crystal & symmetry & case & method & result \\
\hline
γ-Ni$_{2}$SiO$_{4}$ & - & temperature: 300, mass of: Ni, mass: 24.3 & Boltzmann equation in r²SCAN+U, with Ni's mass set to 24.3 & mean fractional linewidth ⟨Γ/ω⟩ at T = 300 K from the phonon BTE (r2SCAN+U, one element assigned a different mass) 0.74 %; coherence fraction κ$_{C}$/κ$_{L}$ at 300 K (r2SCAN+U, BTE, one element's mass changed) 2.73 %; τ$_{4ph}$⁻¹/τ$_{tot}$⁻¹ of heat-carrying modes (300 K, BTE, r²SCAN+U, modified mass for one element) 3.4 %; Λ$_{50}$ at 300 K (phonon BTE, r2SCAN+U, mass of one element changed) 48.1 nm \\
KMn3O6 & Cm & temperature: 300, mass of: K, mass: 1.0 & Boltzmann equation in r²SCAN+U, with K's mass set to 1 & mean fractional linewidth ⟨Γ/ω⟩ at T = 300 K from the phonon BTE (r2SCAN+U, one element assigned a different mass) 1.26 %; coherence fraction κ$_{C}$/κ$_{L}$ at 300 K (r2SCAN+U, BTE, one element's mass changed) 1.49 %; τ$_{4ph}$⁻¹/τ$_{tot}$⁻¹ of heat-carrying modes (300 K, BTE, r²SCAN+U, modified mass for one element) 2.7 %; Λ$_{50}$ at 300 K (phonon BTE, r2SCAN+U, mass of one element changed) 59.7 nm \\
Mg4VO5 & I4/m & temperature: 300, grain: 20, mass of: V, mass: 24.3 & Boltzmann equation in r²SCAN+U, with V's mass set to 24.3 & mean fractional linewidth ⟨Γ/ω⟩ at T = 300 K from the phonon BTE (r2SCAN+U, one element assigned a different mass) 0.60 %; coherence fraction κ$_{C}$/κ$_{L}$ at 300 K (r2SCAN+U, BTE, one element's mass changed) 1.98 %; τ$_{4ph}$⁻¹/τ$_{tot}$⁻¹ of heat-carrying modes (300 K, BTE, r²SCAN+U, modified mass for one element) 8.1 %; Λ$_{50}$ at 300 K (phonon BTE, r2SCAN+U, mass of one element changed) 57.1 nm \\
Ga$_{2}$VO$_{4}$ & P4$_{1}$22 & temperature: 300, mass of: V, mass: 146.0 & Boltzmann equation in r²SCAN+U, with V's mass set to 146 & mean fractional linewidth ⟨Γ/ω⟩ at T = 300 K from the phonon BTE (r2SCAN+U, one element assigned a different mass) 0.94 %; coherence fraction κ$_{C}$/κ$_{L}$ at 300 K (r2SCAN+U, BTE, one element's mass changed) 1.35 %; τ$_{4ph}$⁻¹/τ$_{tot}$⁻¹ of heat-carrying modes (300 K, BTE, r²SCAN+U, modified mass for one element) 2.3 %; Λ$_{50}$ at 300 K (phonon BTE, r2SCAN+U, mass of one element changed) 265.3 nm \\
MnVSbO$_{6}$ & Pbcn & temperature: 300, mass of: Sb, mass: 53.0 & Boltzmann equation in r²SCAN+U, with Sb's mass set to 53 & mean fractional linewidth ⟨Γ/ω⟩ at T = 300 K from the phonon BTE (r2SCAN+U, one element assigned a different mass) 1.30 %; coherence fraction κ$_{C}$/κ$_{L}$ at 300 K (r2SCAN+U, BTE, one element's mass changed) 9.00 %; τ$_{4ph}$⁻¹/τ$_{tot}$⁻¹ of heat-carrying modes (300 K, BTE, r²SCAN+U, modified mass for one element) 4.0 %; Λ$_{50}$ at 300 K (phonon BTE, r2SCAN+U, mass of one element changed) 31.6 nm \\
Mg$_{3}$NiO$_{4}$ & Pm$\bar{3}$m & temperature: 300, mass of: Ni, mass: 24.3 & Boltzmann equation in r²SCAN+U, with Ni's mass set to 24.3 & mean fractional linewidth ⟨Γ/ω⟩ at T = 300 K from the phonon BTE (r2SCAN+U, one element assigned a different mass) 0.64 %; coherence fraction κ$_{C}$/κ$_{L}$ at 300 K (r2SCAN+U, BTE, one element's mass changed) 1.75 %; τ$_{4ph}$⁻¹/τ$_{tot}$⁻¹ of heat-carrying modes (300 K, BTE, r²SCAN+U, modified mass for one element) 8.7 %; Λ$_{50}$ at 300 K (phonon BTE, r2SCAN+U, mass of one element changed) 70.6 nm \\
La$_{2}$FeAlO$_{6}$ & R$\bar{3}$ & temperature: 300, mass of: Al, mass: 55.9 & Boltzmann equation in r²SCAN+U, with Al's mass set to 55.9 & mean fractional linewidth ⟨Γ/ω⟩ at T = 300 K from the phonon BTE (r2SCAN+U, one element assigned a different mass) 3.08 %; coherence fraction κ$_{C}$/κ$_{L}$ at 300 K (r2SCAN+U, BTE, one element's mass changed) 13.47 %; τ$_{4ph}$⁻¹/τ$_{tot}$⁻¹ of heat-carrying modes (300 K, BTE, r²SCAN+U, modified mass for one element) 16.6 %; Λ$_{50}$ at 300 K (phonon BTE, r2SCAN+U, mass of one element changed) 4.3 nm \\
PbCr$_{2}$SeO$_{8}$ & Cmmm & temperature: 300, mass of: Se, mass: 127.6 & Boltzmann equation in r²SCAN+U, with Se's mass set to 127.6 & mean fractional linewidth ⟨Γ/ω⟩ at T = 300 K from the phonon BTE (r2SCAN+U, one element assigned a different mass) 1.20 %; coherence fraction κ$_{C}$/κ$_{L}$ at 300 K (r2SCAN+U, BTE, one element's mass changed) 2.00 %; τ$_{4ph}$⁻¹/τ$_{tot}$⁻¹ of heat-carrying modes (300 K, BTE, r²SCAN+U, modified mass for one element) 8.0 %; Λ$_{50}$ at 300 K (phonon BTE, r2SCAN+U, mass of one element changed) 42.7 nm \\
ZrVCl6 & P-31c & temperature: 300, mass of: Zr, mass: 178.5 & Boltzmann equation in r²SCAN+U+rVV10, with Zr's mass set to 178.5 & mean fractional linewidth ⟨Γ/ω⟩ at T = 300 K from the phonon BTE (r2SCAN+U, one element assigned a different mass) 1.90 %; coherence fraction κ$_{C}$/κ$_{L}$ at 300 K (r2SCAN+U, BTE, one element's mass changed) 6.00 %; τ$_{4ph}$⁻¹/τ$_{tot}$⁻¹ of heat-carrying modes (300 K, BTE, r²SCAN+U, modified mass for one element) 12.0 %; Λ$_{50}$ at 300 K (phonon BTE, r2SCAN+U, mass of one element changed) 18.1 nm \\
PbCr$_{2}$TeO$_{8}$ & Cmmm & temperature: 300, mass of: Pb, mass: 118.7 & Boltzmann equation in r²SCAN+U, with Pb's mass set to 118.7 & mean fractional linewidth ⟨Γ/ω⟩ at T = 300 K from the phonon BTE (r2SCAN+U, one element assigned a different mass) 0.90 %; coherence fraction κ$_{C}$/κ$_{L}$ at 300 K (r2SCAN+U, BTE, one element's mass changed) 1.00 %; τ$_{4ph}$⁻¹/τ$_{tot}$⁻¹ of heat-carrying modes (300 K, BTE, r²SCAN+U, modified mass for one element) 5.0 %; Λ$_{50}$ at 300 K (phonon BTE, r2SCAN+U, mass of one element changed) 65.2 nm \\
Mg$_{5}$VO$_{6}$ & C2/m & temperature: 300, mass of: V, mass: 24.3 & Boltzmann equation in r²SCAN+U, with V's mass set to 24.3 & mean fractional linewidth ⟨Γ/ω⟩ at T = 300 K from the phonon BTE (r2SCAN+U, one element assigned a different mass) 0.62 %; τ$_{4ph}$⁻¹/τ$_{tot}$⁻¹ of heat-carrying modes (300 K, BTE, r²SCAN+U, modified mass for one element) 8.7 %; Λ$_{50}$ at 300 K (phonon BTE, r2SCAN+U, mass of one element changed) 48.8 nm \\
magnesiochromite (MgCr$_{2}$O$_{4}$) & - & temperature: 300, mass of: Mg, mass: 54.9 & Boltzmann equation in r²SCAN+U, with Mg's mass set to 54.9 & mean fractional linewidth ⟨Γ/ω⟩ at T = 300 K from the phonon BTE (r2SCAN+U, one element assigned a different mass) 0.50 %; coherence fraction κ$_{C}$/κ$_{L}$ at 300 K (r2SCAN+U, BTE, one element's mass changed) 1.00 %; τ$_{4ph}$⁻¹/τ$_{tot}$⁻¹ of heat-carrying modes (300 K, BTE, r²SCAN+U, modified mass for one element) 4.0 %; Λ$_{50}$ at 300 K (phonon BTE, r2SCAN+U, mass of one element changed) 223.8 nm \\